Computed values

Formula	Space group	Theory	Result
rhombohedral Fe2Cr(PO4)3	R-3c, rhombohedral	r²SCAN+U shifted to the HSE06 gap	refractive index in the long-wavelength limit 1.83; high-frequency dielectric constant ε∞ 3.33; index of refraction at 589 nm 1.87; optical birefringence (λ → ∞) 0.020; birefringence at 589 nm 0.016; Abbe no. 22
tetragonal Rb3Pb2Br5Cl2	I4/mmm, tetragonal	r²SCAN shifted to the HSE06 gap + spin-orbit coupling	refractive index in the long-wavelength limit 1.98; high-frequency dielectric constant ε∞ 3.93; index of refraction at 589 nm 2.15; optical birefringence (λ → ∞) 0.142; birefringence at 589 nm 0.221; direct absorption onset at α = 1 μm⁻¹ 1.66 eV
Cs2Pu2ZrS6	C2/m	r²SCAN+rVV10 shifted to the HSE06 gap	refractive index in the long-wavelength limit 2.26; high-frequency dielectric constant ε∞ 5.09; index of refraction at 589 nm 2.46; optical birefringence (λ → ∞) 0.284; birefringence at 589 nm 0.484; direct absorption onset at α = 1 μm⁻¹ 2.32 eV
tetragonal AgGaAl4S8	P-42m, tetragonal	r²SCAN shifted to the HSE06 gap	refractive index in the long-wavelength limit 2.20; high-frequency dielectric constant ε∞ 4.85; index of refraction at 589 nm 2.28; optical birefringence (λ → ∞) 0.042; birefringence at 589 nm 0.049; Abbe no. 21
monoclinic RbK2PdF6	P2_1/c, monoclinic	r²SCAN shifted to the HSE06 gap	refractive index in the long-wavelength limit 1.51; high-frequency dielectric constant ε∞ 2.28; index of refraction at 589 nm 1.53; optical birefringence (λ → ∞) 0.026; birefringence at 589 nm 0.025; Abbe no. 35
monoclinic Rb3Tl2I5	C2/m, monoclinic	r²SCAN shifted to the HSE06 gap + spin-orbit coupling	refractive index in the long-wavelength limit 1.97; high-frequency dielectric constant ε∞ 3.87; index of refraction at 589 nm 2.07; optical birefringence (λ → ∞) 0.034; birefringence at 589 nm 0.054; Abbe no. 12
triclinic C28H28N2NiO2S4	P-1, triclinic	r²SCAN+rVV10 shifted to the HSE06 gap	refractive index in the long-wavelength limit 1.83; high-frequency dielectric constant ε∞ 3.33; index of refraction at 589 nm 1.88; optical birefringence (λ → ∞) 0.233; birefringence at 589 nm 0.263; Abbe no. 21
monoclinic Rb2BiScTe4	P2/m, monoclinic	r²SCAN+rVV10 shifted to the HSE06 gap	refractive index in the long-wavelength limit 2.95; high-frequency dielectric constant ε∞ 8.72; index of refraction at 589 nm 3.88; optical birefringence (λ → ∞) 0.436; birefringence at 589 nm 1.246; direct absorption onset at α = 1 μm⁻¹ 2.16 eV
tetragonal CaYbGe2N4	I-4, tetragonal	r²SCAN shifted to the HSE06 gap	refractive index in the long-wavelength limit 2.31; high-frequency dielectric constant ε∞ 5.35; index of refraction at 589 nm 2.48; optical birefringence (λ → ∞) 0.083; birefringence at 589 nm 0.093; direct absorption onset at α = 1 μm⁻¹ 2.27 eV
meridianiite (MgSO4·11H2O)	-	r²SCAN+rVV10 shifted to the HSE06 gap	refractive index in the long-wavelength limit 1.44; high-frequency dielectric constant ε∞ 2.07; index of refraction at 589 nm 1.45; optical birefringence (λ → ∞) 0.023; birefringence at 589 nm 0.023; Abbe no. 87
triclinic ordered SI0.5Cl0.5	P-1, triclinic	r²SCAN+rVV10 shifted to the HSE06 gap	refractive index in the long-wavelength limit 2.39; high-frequency dielectric constant ε∞ 5.70; index of refraction at 589 nm 2.74; optical birefringence (λ → ∞) 0.382; birefringence at 589 nm 0.561; direct absorption onset at α = 1 μm⁻¹ 2.23 eV
orthorhombic CaYCuS3	Pnma, orthorhombic	r²SCAN shifted to the HSE06 gap	refractive index in the long-wavelength limit 2.42; high-frequency dielectric constant ε∞ 5.85; index of refraction at 589 nm 2.58; optical birefringence (λ → ∞) 0.079; birefringence at 589 nm 0.124; direct absorption onset at α = 1 μm⁻¹ 2.50 eV